Calculated properties

Compound  Space group  Case  Theory  Result
calcium carbonate-IIIb  -  -  DFT (r2SCAN)  electron Fröhlich parameter α_e 6.20; valence-band Fröhlich constant 7.65; mean polar LO phonon energy 58 meV
α-magnesium bismuthide  -  electron carriers  HSE06 + SOC  Seebeck coefficient S at T = 900 K and doping concentration 1e+18 cm⁻³ -76 uV/K; Seebeck coefficient S at T = 900 K and doping concentration 1e+19 cm⁻³ -77 uV/K; Seebeck coefficient S at T = 900 K and doping concentration 1e+20 cm⁻³ -86 uV/K; Seebeck coefficient S at T = 900 K and doping concentration 1e+21 cm⁻³ -76 uV/K
Cd2Zn2TeSe3  C2  -  r²SCAN + SOC  electrical conductivity per relaxation time σ/τ of the undoped material at 600 K 3.7e-05 ×10¹⁸ per Ω m s; electrical conductivity per relaxation time σ/τ of the undoped material at 900 K 0.0032 ×10¹⁸ per Ω m s
C4H6PtS6  P2_1/c  Pt 4f7/2 core level  hybrid DFT (HSE06)  E_B measured from E_VBM 71.39 eV
SrAuScSe3  P2_1/m  -  HSE06 + SOC  intrinsic Seebeck coefficient at room temperature with DOS scattering -358 uV/K; intrinsic Seebeck coefficient at 600 K with DOS scattering -166 uV/K; intrinsic Seebeck coefficient at 900 K with DOS scattering -128 uV/K
CaAgSb  Pnma  -  DFT (r2SCAN)  √⟨u_a²⟩ of Sb at 298 K 0.103 Å; rms displacement of Sb along the b axis at 298 K 0.096 Å; u_rms of Sb along c at 298 K 0.104 Å
La2FeAlO6  R-3  -  r²SCAN+U  La root mean square displacement (1D RMSD) at 298 K 0.071 Å; Fe root mean square displacement (1D RMSD) at 298 K 0.060 Å; Al root mean square displacement (1D RMSD) at 298 K 0.059 Å; O root mean square displacement (1D RMSD) at 298 K 0.087 Å
SrCaAgBi  F-43m  temp. 300 K  r²SCAN+rVV10  cubic force at classical thermal amplitudes (% of harmonic) 24; percentage of the inverse lifetime of heat-carrying phonons due to four-phonon collisions 18; coherence contribution to lattice thermal conductivity in percent 9
Ag3ReCl8  C222  -  r²SCAN+rVV10  shortest Re–Cl bond length 2.35 Å; shortest Ag–Cl bond length 2.48 Å
InAsTe3  P2_1/m  -  r²SCAN+rVV10  vibrational free energy at 50 K 17 meV/atom; vibrational free energy at 100 K 9 meV/atom; vibrational free energy at 200 K -22 meV/atom; vibrational free energy at 298 K -65 meV/atom; vibrational free energy at 600 K -241 meV/atom; vibrational free energy at 1000 K -534 meV/atom
In3AsSe3  Pmn2_1  temp. 600 K  r²SCAN+rVV10  cubic force at classical thermal amplitudes (% of harmonic) 28; percentage of the inverse lifetime of heat-carrying phonons due to four-phonon collisions 39; coherence contribution to lattice thermal conductivity in percent 13
C2H4AgN5O5  Cc  -  r²SCAN and r²SCAN+rVV10  index of refraction for b-polarized light 1.628; index of refraction (polarization at polar angle 9° from z, azimuth 0° from x) 1.665; index of refraction (polarization at polar angle 81° from z, azimuth 180° from x) 1.791
MgHgSe2  Pna2_1  -  r²SCAN+rVV10 and r²SCAN  C44 12.2 GPa; C55 12.0 GPa; C66 13.2 GPa
Na6MnSe4  P6_3mc  -  r²SCAN+rVV10  Na root mean square displacement (1D RMSD) at 0 K 0.076 Å; Mn root mean square displacement (1D RMSD) at 0 K 0.049 Å; Se root mean square displacement (1D RMSD) at 0 K 0.050 Å
Sr2CuO2Br2  I4/mmm  -  r²SCAN+rVV10  shortest Cu–O bond length 1.99 Å; shortest Sr–O bond length 2.59 Å; shortest Cu–Br bond length 3.06 Å
LaZn3As3  Pnma  at 300 K  DFT (r2SCAN)  frequency at which the normalised accumulated lattice thermal conductivity for 100 nm crystallites reaches 50% 46 cm^-1; frequency at which the normalised accumulated lattice thermal conductivity for 100 nm crystallites reaches 90% 108 cm^-1